DFT results

r²SCAN+rVV10 gives ML MoS2 atop polar ML CuInP2S6 (2×2 on 1×1 cells, the polar layer strained to fit) (remark: not checked against measurements) a biaxial strain of the CuInP2S6 layer of 4.2 %, a magnitude of the electrostatic potential step across a lone CuInP2S6 layer on this lattice of 0.505 V and a biaxial strain of the MoS2 layer of 0.00 %.